Calculated properties

Au₃Cu₂In (Cmmm) / r2SCAN / total DOS at the Fermi energy calculated with SOC: 0.30 per eV per atom
B₃Si₃W₁₀ (Fmm2) / r2SCAN / modulus of elasticity in shear: 138 GPa / Young's modulus: 360 GPa / Poisson's ratio: 0.30 / mass per unit volume: 15.5 g/cc / incompressibility K: 305 GPa / universal anisotropy factor A_U: 0.21
FePSrZn (P4/nmm) / r²SCAN+rVV10 / unscreened plasma frequency: 4.05 eV / square root of the mean-square Fermi velocity: 5.38 ×10⁵ m/s / bulk resistivity × electron mean free path: 20.7 ×10⁻¹⁶ Ω m² / lowest free-carrier plasma energy: 1.44 eV / maximum plasma energy ħω_p: 4.85 eV / best-axis ρλ: 15.4 ×10⁻¹⁶ Ω m²
CoNa₅O₂Se (P4/mmm) / r2SCAN / unsigned quadrupole coupling constant (QCC) of O: 0.313 MHz / highest O NQR frequency: 0.094 MHz / zz component of the Se electric-field-gradient tensor in its principal axis system: 1.50 ×10²¹ V/m² / EFG asymmetry (Se): 0.00
CuGe₂Pr (Cmcm) / r2SCAN / modulus of elasticity in shear: 47.6 GPa / Young's modulus: 122 GPa / Poisson's ratio: 0.28 / mass per unit volume: 7.42 g/cc / incompressibility K: 91.1 GPa / universal anisotropy factor A_U: 0.28
Fe₂OPd (Ima2) / r2SCAN / d_NN(Fe–O): 1.95 Å / d_NN(Fe–Pd): 2.57 Å
Ag₂CdCl₆Cu (P1) / r²SCAN shifted to the HSE06 gap / refractive index n (λ → ∞): 2.10 / optical dielectric constant: 4.39 / real part of the complex refractive index at 589 nm: 2.18 / long-wavelength birefringence: 0.327 / 589 nm birefringence: 0.419 / threshold energy for direct absorption of 1 per micrometer: 2.01 eV
Cr₂CuO₁₄P₄ (P2₁/c) / r²SCAN+U / n(O 2p) per atom summed over filled states: 5.0 / DOS-weighted average of E − E_VBM over occupied O 2p states: -3.75 eV
Cs2LiInP2 (Ibam) / r²SCAN+rVV10 / average QTAIM charge of Cs: 0.69 e / average QTAIM charge of Li: 0.88 e / average QTAIM charge of In: 0.78 e / average QTAIM charge of P: -1.52 e
CaCu2SnS4 (I-42m) / r2SCAN / heat of formation: -0.85 eV per atom
CdCl₆Cs₂Ge (Fm3̄m) / r²SCAN+rVV10 / zz component of the Cs electric-field-gradient tensor in its principal axis system: 0.00 ×10²¹ V/m² / zz component of the Cd electric-field-gradient tensor in its principal axis system: 0.00 ×10²¹ V/m² / zz component of the Ge electric-field-gradient tensor in its principal axis system: 0.00 ×10²¹ V/m² / zz component of the Cl electric-field-gradient tensor in its principal axis system: 12.7 ×10²¹ V/m² / EFG asymmetry (Cl): 0.00 / unsigned quadrupole coupling constant (QCC) of Cl: 25.0 MHz
Ag₂BeS₄Si (I4̄) / r2SCAN / average Bader volume of Ag: 20.6 Å3 / average Bader volume of Be: 2.0 Å3 / average Bader volume of Si: 5.8 Å3 / average Bader volume of S: 25.9 Å3